According to DFT-r2SCAN, an In atom (bonded to 6 O; 3.88 Å from the defect) at an O vacancy (charge +2; the missing O was bonded to 1 In, 1 Ga and 1 Zn; nearest metals In at 2.6 Å, Zn at 2.7 Å, Zn at 2.8 Å, Ga at 2.9 Å and In at 3.1 Å) in InGaZnO4 quenched into the amorphous state at 270 K ps⁻¹ (remark: not checked against measurements; a learned potential made the glass; includes a lasting rearrangement of the glass; without the cell's charged background, about 0.2 eV higher per unit of positive charge; with the core hole its sign may differ) has an In 1s BE shift (initial state only) vs. mean In BE of the defect-free film of 0.02 eV and an In 1s binding energy shift without final-state effects, relative to the same atom in the absence of the defect of 0.31 eV. According to B2GP-PLYP-D3(BJ)//ωB97X-D3(BJ), the gas-phase dissociative ionization e⁻ + In(iPr)3 → In(iPr)2 + iPr⁺ + 2 e⁻ (remark: not checked against measurements) has a thermochemical reaction threshold ΔE(0 K) of 9.52 eV. According to B2GP-PLYP-D3(BJ)//ωB97X-D3(BJ), gaseous SiH2Br (name: bromosilyl radical) (remark: not checked against measurements) has a vertical ionization energy of 8.66 eV, a vertical electron affinity (VEA) of 1.15 eV, an electron affinity E(optimized neutral) − E(optimized anion) of 1.89 eV and an anion vertical detachment energy of 2.55 eV. According to DFT-r2SCAN, SiGe (F-43m) with Ga on 3.12% of the Si sites (7.3×10²⁰ cm⁻³) (ordered alloy, periodic array of neutral dopants, at the undoped r2SCAN lattice) (remark: not checked against measurements) has a change in the hole Fermi energy due to spin-orbit coupling (measured down from the valence band edge, rigid-band undoped host, same hole count) of 0.055 eV.